Calculated properties

MgCu2-type Os2Pr by r²SCAN → absorption cross section per particle volume (C_abs/V) for a small sphere immersed in water, 400 to 700 nm 9.9 μm²/μm³, absorption cross section per particle volume (C_abs/V) for a small sphere immersed in water, 700 to 1350 nm 2.5 μm²/μm³